formula, method, length of the new chromium–nitrogen bond in the first reaction product [angstrom], "Cr-N Mayer BO (bond formed, product 1)", partial atomic charge (Hirshfeld) on Cr in product 1 [e], newly formed H–Cl bond distance in product 2 [angstrom], Mayer's bond order for the new hydrogen-chlorine bond in the second-listed product
reaction CrO2Cl2 + (CH3)2NNH2 → CrO2(CH3N(CH3)NH)Cl + HCl in the gas phase, ωB97X-D3(BJ), 1.91, 1.49, 0.64, 1.28, 0.99